First-principles data

LiSnS (space group C2/m) by r2SCAN meta-GGA -> volume 25.6 Å³/atom
beta-Cu2V2O7 (space group C2/c, No. 15) by derived from Berry phases for the Born charges (r²SCAN+U) -> largest principal Born charge of V 4.72 e
Y2Bi4O8Te (space group P4/mmm), temperature: 900, bands: hse06, carriers: electrons, doping: 19 by perturbation theory (r²SCAN) -> electronic permittivity, as AMSET was given it 6.3
LiAlGe6 (space group P-1), (010) surface by r²SCAN+rVV10 (remark: may be polar) -> surface energy 1.11 J/m2
Au1 Hg4 Pt3 Sc4 (space group P4mm, No. 99) by r2SCAN meta-GGA -> bulk modulus 120 GPa
LaMgVO5 (space group P21/c) by r²SCAN+U -> volume 14.2 Å³/atom
As4 Cd1 Sn2 Zn1 (110) (space group I-4, No. 82) by r²SCAN+rVV10 -> surface energy 0.73 J/m2
Cd8 Se1 Te7 (110) (space group F-43m, No. 216) by r²SCAN+rVV10 -> surface energy 0.38 J/m2
Al1 N1 (space group Pbam, No. 55) by DD-RSH-CAM -> computed band gap 6.34 eV; vs experiment: Al1 N1 (hexagonal): band gap = 6.2 eV (300 K, direct)
Be2 Co1 Ni1 (space group P4/mmm, No. 123) by r2SCAN meta-GGA -> plasma energy in r2SCAN 5.62 eV, resistivity at 300 K of a square wire 8 nm wide in r2SCAN 15.1 μΩ cm, phonon-limited resistivity at 77 K by Ziman's formula in r2SCAN 0.40 μΩ cm, Drude lifetime of the electrons at 300 K in r2SCAN 31.3 fs, rise of the phonon-limited resistivity with temperature at 300 K in r2SCAN 0.435 % per K, ratio of the highest to the lowest resistivity by direction in r2SCAN 1.36
Be1 Hg1 Te2 (space group I-42d, No. 122), wavelength: 10600 by crystal optics for second-harmonic generation (r²SCAN's bands, shifted to HSE06's gap) -> walk-off of the best phase-matched direction at 10600 nm 3.0 degrees, birefringence at 10600 nm 0.151, shortest phase-matched harmonic 824 nm
hcp Hf by the bands' velocities (r²SCAN, with PBEsol's spin-orbit correction) -> plasma energy in r2SCAN, with any correction for spin-orbit coupling 4.10 eV
S2 W1 (space group Pnnm, No. 58) by HSE06 hybrid DFT -> computed band gap 0.00 eV; vs experiment: S2 W1 (2H, P63/mmc): band gap = 1.35 eV (single crystal, 300 K, indirect, optical absorption)
B2 ZrZn by r2SCAN meta-GGA -> density 7.08 g/cm³, energy above competing phases -30 meV/atom, cohesive energy 3.89 eV/atom, states at Fermi level 0.16 per eV per atom
B6 C2 Sc1 Zr4 (space group R-3m, No. 166) by r2SCAN meta-GGA -> resistivity at 300 K of a square wire 8 nm wide in r2SCAN 35.0 μΩ cm
K1 O4 Sc1 Zn2 (space group R-3m, No. 166), temperature: 300, mass of: K, mass: 133.0 by Boltzmann equation in r²SCAN, with K's mass set to 133 -> share of the lattice thermal conductivity that is tunnelling between modes at 300 K by the Boltzmann equation in r2SCAN, with one element's mass changed 2.03 %, share of the heat-carrying phonons' scattering that is by four-phonon collisions at 300 K by the Boltzmann equation in r2SCAN, with one element's mass changed 7.4 %, free path beyond which half of the heat is carried at 300 K by the Boltzmann equation in r2SCAN, with one element's mass changed 20.9 nm, lattice thermal conductivity along a at 300 K by the Boltzmann equation in r2SCAN, with one element's mass changed 13.04 W/(m K), lattice thermal conductivity along b at 300 K by the Boltzmann equation in r2SCAN, with one element's mass changed 13.04 W/(m K), lattice thermal conductivity along c at 300 K by the Boltzmann equation in r2SCAN, with one element's mass changed 5.95 W/(m K)